DFT results

| crystal | case | theory | remark | result |
|---|---|---|---|---|
| Si(110) with a single hydrogen atom chemisorbed on each first-layer silicon atom | etch step (*Si)(*SiH)2SiI + I2(g) → (*Si)(*SiH)SiI2 + *SiHI (I2 breaking the Si-Si chain bond), periodic slab with a lateral area of 1.25 nm² | RPBE//r²SCAN+rVV10 | not checked against measurements | E_ads = E(surface + reactant) − E(surface) − E(reactant) -0.02 eV; ΔE (separated reactants → product) 2.51 eV; net energy change from non-interacting reactants to product at the preferred site among those tested 1.87 eV |
| pristine (100) face of TiN | ordered monolayer of the phosphonic acid C7H9O3P (R-PO(OH)2 → RPO3H* + ½ H2, R = benzyl), 3.74 molecules/nm², 1 per cell | optB88-vdW on rev-vdW-DF2 geometries | this kind of calculation missed its lab check; such changes were mostly too negative; noisy by about 0.05 eV | work function change upon coating 0.57 eV |
| (101)-oriented α-cristobalite SiO2 with a single-silanol surface concentration of 4.9 × 10¹⁴ cm⁻² | C atom (in C7H17HfN2O2; bonded to 3 H and N; one of 2 alike) of the adsorbed product of the step O-Hf(NEtMe)3* + HCOOH → O-Hf(NEtMe)2(O2CH)* + HNEtMe (earlier: Hf(NEtMe)4 binds at O-H and loses NEtMe as HNEtMe), coverage = 0.61/nm2 | r²SCAN ΔSCF on r²SCAN+rVV10 geometries | not checked against measurements; the product may have lower forms | C 1s core-level shift (CLS) vs. C bonded to 3 H and N in gas-phase TEMAH, averaged over 4 such atoms 0.01 eV; ground-state (initial-state) contribution to the C 1s binding-energy shift relative to C bonded to 3 H and N in gaseous Hf(NEtMe)4, averaged over 4 such atoms 0.55 eV; final-state effect on the carbon 1s binding-energy shift relative to carbon bonded to 3 H and N in gas-phase Hf(NEtMe)4, averaged over 4 such sites -0.54 eV |
| wurtzite beryllium oxide | Be monovacancy next to a substitutional B impurity at the Be site (V_Be–B_Be), energetically preferred configuration in each charge state | DFT-r2SCAN | not checked against measurements | relaxation volume at charge -1, Fermi level at the top of the valence band 0.7 Å3; Ω_rel for q = -1 with E_F at the conduction-band minimum -7.2 Å3; strain derivative of the defect formation energy, dE_f/dε, for biaxial tension in the (001) plane, q = -1, E_F at the VBM -70 meV/%; rate of change of the formation energy with uniaxial-stress tensile strain along [100], q = -1, Fermi energy at the valence band edge, lowest value over orientations -29 meV/%; max ∂E_form/∂ε for [100] uniaxial stress, tension positive, maximum taken over orientations, charge state q = -1, ε_F = VBM -25 meV/% |
| Sb atom occupying an Ru site in amorphous Ru70Ta30 | sample mean, one value per site | RPBE on r²SCAN geometries | not checked against measurements; a learned potential made the glass | substitution energy relative to bulk Sb and bulk Ru 0.61 eV |
| bare CoSi2(111), ending in a Si-Co-Si trilayer | I atom (in I3Ti; bonded to Ti, and to Co of the surface) of reacted TiI4 (split into I3Ti (on Co and Si) and I (on Co and Si)), coverage 0.91 per nm² | PBEsol ΔSCF on r²SCAN+rVV10 geometries | not checked against measurements; other products may be lower | core-level I 3d5/2 binding-energy shift (relative to I bonded to Ti in gaseous titanium tetraiodide, after adding the adsorbate-free surface's work function) -1.27 eV |
| Si2N2O-covered Si(001) | Si atom (bonded to 1 F at 1.61 Å and 3 Si at 2.36 to 2.44 Å; bonded to the added F; 1.1 Å into the Si from the interface) at a Si dangling bond (backed by three Si) with added F (charge 0; 0.3 Å into the Si from the interface) in a stack | PBEsol ΔSCF on HSE06 geometries | atoms' shifts narrowly missed their lab check; one small model of the interface; the frozen core made Si's shifts 12% too large in test molecules | BE(Si 2p) − mean BE(Si 2p inside defect-free Si) 1.11 eV; ΔE_init(Si 2p) relative to the mean binding energy inside the defect-free Si 0.82 eV; Si 2p BE shift due to core-hole screening, relative to the mean line inside the Si in the absence of the defect 0.29 eV |
| amorphous Ga-Zn mixed oxide with a molar Ga-to-Zn ratio of 1:5 | O atom (bonded to 2 Ga and 2 Zn; 3.74 Å from the defect) at an O vacancy (charge 0; the missing O was bonded to 1 Ga and 3 Zn; nearest metals Ga at 1.5 Å, Zn at 1.6 Å, Zn at 2.7 Å, Zn at 2.8 Å and Zn at 3.1 Å) | LAK on r²SCAN geometries | such values missed their lab check; a learned potential made the glass | ¹⁷O quadrupolar coupling constant C_Q 4.07 MHz |
| adsorbed Ni(CO)4 on NiSi(111) (mixed Ni/Si termination, N(CH3)2 precoverage 2.6 nm⁻²) | simulation cell of 1.16 nm² in the surface plane | optB88-vdW//rev-vdW-DF2 | the same calculation in rev-vdW-DF2 missed its lab check on clean surfaces | adsorption energy E_ads (negative = bound) -0.48 eV |
| bare anatase TiO2(001) | etch step (*Cl)2(*O)TiCl2 → the surface without it + TiCl4(g) (TiCl4 leaving; once the site has reacted with 4 HCl), 1.28 nm² cell | r²SCAN+rVV10 | not checked against measurements; it's only for a move to another site; the saddle may be that of another motion; the surface is metastable, as it has a lower form | energy barrier 1.23 eV; reverse barrier height referenced to the adsorbed products 0.13 eV |
| amorphous In-Ga mixed oxide with a molar In-to-Ga ratio of 1:5 | Ga atom (bonded to 4 O; 3.03 Å from the defect) at interstitial H (charge -1; as H on metal; nearest metals Ga at 1.5 Å, Ga at 3.0 Å, Ga at 3.0 Å, Ga at 3.2 Å and Ga at 3.3 Å) | HSE06 on r²SCAN geometries | such values missed their lab check; a learned potential made the glass; usually not the lowest form at this charge | ⁷¹Ga NMR quadrupolar coupling parameter C_Q -23.8 MHz |
| CHCHCO* dissociation into C2H2* and CO* on Ir(100) | - | rev-vdW-DF2 | not checked against measurements | reaction energy with each species adsorbed separately -1.49 eV |